According to rev-vdW-DF2//r2SCAN+rVV10, the reaction Ru(chd)(CO)3 → Ru(chd)(CO)2* + CO (Ru(chd)(CO)3 = tricarbonyl(1,3-cyclohexadiene)ruthenium) at a full inhibitor layer of trimethoxy(propyl)silane (bound by Si(nPr)(OMe)3 + H* → SiC5H13O2* + CH4O; 2.8 per nm²), less one molecule per cell, on amorphous SiO2 with 4.1 OH per nm² (1.45 nm² cell) (remark: not checked against measurements; an unconfirmed saddle; one patch of a glass that a learned potential made; the slab has a lower form) has an ETS relative to the separated reactants of 1.00 eV, an ETS − EIS, with the adsorbed state as initial state (IS) of 1.66 eV and a ΔETS, inhibited minus uninhibited surface, each at its best site of 0.01 eV.
According to DFT (r2SCAN), an In atom (bonded to 5 O; 3.32 Å from the defect) at an O vacancy holding one H (charge -1; as H on metal; the missing O was bonded to 2 In and 1 Ga; nearest metals Zn at 1.7 Å, In at 2.0 Å, In at 2.5 Å, Zn at 3.0 Å and Ga at 3.5 Å) in amorphous InGaZnO4 quenched at 270 K/ps (remark: such values missed their lab check, which had only other elements; a learned potential made the glass; it may ionize in a larger cell; metals trap two of the electrons, and in HSE06 such forms are almost never as stable as charge +1) has a ¹¹⁵In quadrupolar coupling constant C_Q of 222 MHz and an EFG tensor asymmetry of 0.62.